{"compound": "Hf2Zr2MnFe3", "space_group": "P4/mmm", "system": "4 + 4 superlattice", "method": "MACE-MPA-0 (machine-learned potential)", "bulk modulus B [GPa]": 139}
{"compound": "Co3Ge4PtZr2", "space_group": "P-4m2", "method": "SCAN", "DOS near E_F (about ±0.4 eV) [states/eV per atom]": 0.474}